DFT results

When GeBi2S2Te2 (Imm2) (at 4 GPa) is calculated with r2SCAN meta-GGA, the longest distance from Te to its first shell of neighbours is 3.221 Å and the change in volume is -9.071 %. When Zn6Hg2S6TeSe (Imm2) (+1.6% biaxial strain in the (001) plane) is calculated with HSE06 hybrid DFT, the longest distance from Te to its first shell of neighbours is 2.611 Å and the strain normal to the (001) plane is -1.995 %. When SeTe₇W₄ (Pm) (uniaxial [100] strain of +1.6%) is calculated with r²SCAN+rVV10, the longest distance from Te to its first shell of neighbours is 2.756 Å and the mean transverse strain is -0.314 %. When As₄Bi₅Te (Immm) (under 3 GPa) is calculated with r2SCAN meta-GGA, the longest distance from Te to its first shell of neighbours is 3.229 Å and the change in volume is -4.421 %. When Pt₃Se₇TeTi (Cm) (biaxially strained by +1.6% in the (001) plane) is calculated with r²SCAN+D3(BJ), the longest distance from Te to its first shell of neighbours is 2.887 Å and the strain normal to the (001) plane is -0.894 %. We ran r²SCAN+rVV10 on Mo₃ReSe₄Te₄ (Pm) (uniaxial [010] strain of +1%) and found that its longest distance from Te to its first shell of neighbours is 2.756 Å and its mean transverse strain is -0.317 %. We ran HSE06 hybrid DFT on Sc₂Se₂Te (Immm) (biaxially strained by -0.5% in the (001) plane) and found that its longest distance from Te to its first shell of neighbours is 2.900 Å and its strain normal to the (001) plane is 0.391 %. When monoclinic As₂Te₃ (biaxially strained by -2.4% in the (100) plane) is calculated with HSE06+D3, the longest distance from Te to its first shell of neighbours is 3.236 Å and the strain normal to the (100) plane is 1.705 %. We ran r2SCAN meta-GGA on TeZn (Pnma) and found that its longest distance from Te to its first shell of neighbours is 2.617 Å. We ran r2SCAN meta-GGA on Be₄Mg₂SeTe₅ (Cm) (under 1 GPa) and found that its longest distance from Te to its first shell of neighbours is 2.757 Å and its change in volume is -1.806 %. When HfSSe₂TeZr (Pm) (biaxially strained by -1.5% in the (100) plane) is calculated with r²SCAN+D3(BJ), the longest distance from Te to its first shell of neighbours is 2.892 Å and the strain normal to the (100) plane is 0.764 %. We ran HSE06+D3 on tellurite (O₂Te) (biaxially strained by -1.5% in the (001) plane) and found that its longest distance from Te to its first shell of neighbours is 2.124 Å and its strain normal to the (001) plane is 1.294 %. We ran r2SCAN meta-GGA on Ge3SeTe2 (Pmmn) (-2.4% uniaxial strain along [100]) and found that its longest distance from Te to its first shell of neighbours is 3.073 Å and its mean transverse strain is 0.356 %. When C4Te6 (P21/c) (at 2 GPa) is calculated with rVV10, the longest distance from Te to its first shell of neighbours is 2.139 Å and the change in volume is -8.518 %. When Te₃Ti (P2₁/m) (uniaxial [100] strain of +1.5%) is calculated with r²SCAN+D3(BJ), the longest distance from Te to its first shell of neighbours is 3.363 Å and the mean transverse strain is -0.210 %. When Cd₂Hg₃S₂Se₂Te (Pm) (under 3 GPa) is calculated with r2SCAN meta-GGA, the longest distance from Te to its first shell of neighbours is 2.851 Å and the change in volume is -6.043 %. When Ag₃Se₄Te (Cmmm) is calculated with r2SCAN meta-GGA, the longest distance from Te to its first shell of neighbours is 2.804 Å. We ran r²SCAN+rVV10 on BiGe₂Sc₃Te₈ (Pm) (uniaxial [010] strain of +1%) and found that its longest distance from Te to its first shell of neighbours is 3.364 Å and its mean transverse strain is -0.273 %. We ran r2SCAN meta-GGA on Ag₂BaSe₃SnTe (P1) (biaxially strained by -2% in the (001) plane) and found that its longest distance from Te to its first shell of neighbours is 3.064 Å and its strain normal to the (001) plane is 1.460 %. When Rb₂S₄SeTe (P1) (uniaxial [001] strain of +1.2%) is calculated with HSE06 hybrid DFT, the longest distance from Te to its first shell of neighbours is 2.850 Å and the mean transverse strain is -0.400 %. When S₄SnTe (P-1) (biaxially strained by +0.5% in the (100) plane) is calculated with r²SCAN+D3(BJ), the longest distance from Te to its first shell of neighbours is 2.849 Å and the strain normal to the (100) plane is -0.438 %. When CdLi₂Te₂ (P2₁/m) (under 0.5 GPa) is calculated with r2SCAN meta-GGA, the longest distance from Te to its first shell of neighbours is 3.530 Å and the change in volume is -2.770 %. We ran r²SCAN+D3(BJ) on HfSSe₂TaTe (C2/m) (biaxially strained by -0.8% in the (010) plane) and found that its longest distance from Te to its first shell of neighbours is 2.813 Å and its strain normal to the (010) plane is 0.198 %. When Cd₆S₂Se₃Te (Pm) (uniaxial [001] strain of -0.8%) is calculated with r2SCAN meta-GGA, the longest distance from Te to its first shell of neighbours is 2.797 Å and the mean transverse strain is 0.252 %.